DFT results

1. MnAlF5 [Cmcm], Fe substituting for Mn, 1 in 6: hybrid DFT (HSE06) computed largest eigenvalue gap in the neighborhood of the Fermi level 4.642 eV, computed energy of the lowest unoccupied state relative to the highest occupied state 4.642 eV, total spin moment per cell 29 μB, highest spin moment of any atom 4.399 μB
2. WMoGe2Si2(110) surface [P4/mmm], 6.9 Å thick layer: PET-OMAD-S (machine-learned potential) surface energy γ 1.95 J m⁻²
3. RhCo8 [I4/mmm], V_Co^× (next to 11 Co and 1 Rh), 27-atom supercell, Rh-rich conditions: DFT (PBEsol) formation energy E_f 2.04 eV
4. WMoS3Te [R3m], Bi_Te, substitution level 1/4: r2SCAN+D3(BJ)-ATM (remark: doubtful: the moment doesn't fit the electron count, so bands are partly filled on this k-mesh) total spin moment per cell 0.619 μB, highest spin moment of any atom 0.100 μB
5. Ca2AuO2Br(11-20) surface [R-3m], 5.7 Å thick layer: DFT (r2SCAN) computed smallest direct gap 2.447 eV
6. Ti3NbMoAl3 [P4mm], Ga_Al (next to 4 Al, 4 Nb and 4 Ti), substitution level 1/12: vdW-DF-cx electronic DOS in a window of about ±0.4 eV centered on the Fermi energy 0.941 states/eV per atom
7. Ba2HfZrF12 [C222]: SCAN+rVV10 (remark: doubtful) direction-averaged hole mass mh (harmonic mean) 1.854 m_0
8. MgCu2SiSe4 [Pmn2_1]: TASK computed largest eigenvalue gap in the neighborhood of the Fermi level 2.119 eV, computed energy of the lowest unoccupied state relative to the highest occupied state 2.119 eV